non-crystalline InGaZnO4, Ga atom (bonded to 4 O; 2.81 Å from the defect) at an O vacancy holding one H (charge -1; as H on metal; the missing O was bonded to 2 In, 1 Ga and 1 Zn; nearest metals In at 1.6 Å, In at 2.0 Å, Zn at 2.2 Å, Ga at 3.3 Å and Ga at 3.4 Å)
functional: LAK on r2SCAN geometries
remark: such values missed their lab check; a learned potential made the glass; metals trap two of the electrons, and in HSE06 such forms are almost never as stable as charge +1
⁷¹Ga quadrupole coupling constant (C_Q): 24.4 MHz

amorphous Ga-Zn-O with Ga:Zn = 5:1, Ga atom (bonded to 5 O; 2.55 Å from the defect) at interstitial H (charge -1; as a hydroxyl; nearest metals Ga at 2.4 Å, Ga at 2.6 Å, Ga at 2.6 Å, Ga at 2.8 Å and Zn at 2.8 Å)
functional: r2SCAN
remark: such values missed their lab check; a learned potential made the glass; it may ionize in a larger cell; metals trap two of the electrons, and in HSE06 such forms are almost never as stable as charge +1; includes a lasting rearrangement of the glass
⁷¹Ga quadrupole coupling constant (C_Q): 12.1 MHz
EFG asymmetry parameter η: 0.75

non-crystalline Ga2O3, Ga atom (bonded to 5 O; 3.89 Å from the defect) at an O vacancy holding one H (charge +1; as H on metal; the missing O was bonded to 3 Ga; nearest metals Ga at 1.8 Å, Ga at 1.8 Å, Ga at 2.6 Å, Ga at 3.1 Å and Ga at 3.4 Å)
functional: LAK on r2SCAN geometries
remark: such values missed their lab check; a learned potential made the glass
⁷¹Ga quadrupole coupling constant (C_Q): 10.6 MHz

amorphous In-Ga-O with In:Ga = 1:1, Ga atom (bonded to 4 O; 3.99 Å from the defect) at interstitial H (charge +1; as a hydroxyl; nearest metals Ga at 2.4 Å, In at 2.6 Å, Ga at 2.9 Å, In at 3.0 Å and In at 3.2 Å)
functional: LAK on r2SCAN geometries
remark: such values missed their lab check; a learned potential made the glass
⁷¹Ga quadrupole coupling constant (C_Q): -18.8 MHz